First-principles data

| compound | space group | case | method | remark | result |
|---|---|---|---|---|---|
| Nb3 Te4 | P6_3/m | vanadium-for-niobium substitution, 1 in 12 | HSE | - | N(E) within ~0.4 eV of E_F 0.288 states/eV per atom |
| Ga1 Y3 Zn2 | C2/m | - | BLYP | - | N(E) within ~0.4 eV of E_F 0.815 states/eV per atom |
| YbNi4Au | F-43m | neutral Ni vacancy, 24-atom cell | GGA-PBEsol | doubtful | N(E) within ~0.4 eV of E_F 2.997 states/eV per atom; spin polarization near E_F -36.01 %; net spin magnetisation per cell 6.275 μB |
| Mg3Au12In | P4/mmm | - | SG4 | - | N(E) within ~0.4 eV of E_F 0.330 states/eV per atom |
| Sc2Ti2BiSb | I4mm | neutral Sb vacancy, 30-atom cell | HSE | - | N(E) within ~0.4 eV of E_F 0.865 states/eV per atom |
| 2H-TaS2 | P63/mmc | P substituting for S, 1 in 16 | LDA | doubtful: the cells may differ in a second way, such as a distortion that only some of them made, so their differences needn't come from the stated change | N(E) within ~0.4 eV of E_F 0.632 states/eV per atom |
| Co2 Ni1 Si2 Ti1 | P2_1/m | - | LDA (VWN) | - | N(E) within ~0.4 eV of E_F 0.683 states/eV per atom |
| Ba1 Ge1 Ni2 | P6_3/mmc | - | GGA-PBEsol | - | N(E) within ~0.4 eV of E_F 0.710 states/eV per atom |
| Bi2 Ni1 | Pa-3 | Pb(Bi) defect, 1 in 16 | HSE | - | N(E) within ~0.4 eV of E_F 0.408 states/eV per atom |
| Ag1 Au3 La2 Si4 | P-4m2 | - | r²SCAN+SOC | - | N(E) within ~0.4 eV of E_F 0.303 states/eV per atom |
| U3PdPt2In3 | P-6 | - | GGA-PBEsol | - | N(E) within ~0.4 eV of E_F 2.193 states/eV per atom; spin polarization near E_F 73.60 %; maximum local spin moment 1.960 μB; energy of mixing ΔE_mix (reference states: UPdIn and UPtIn, both in space group P-62m) 11.80 meV atom⁻¹ |
| Au2 Ca1 | Imma | - | HSEsol | - | N(E) within ~0.4 eV of E_F 0.277 states/eV per atom |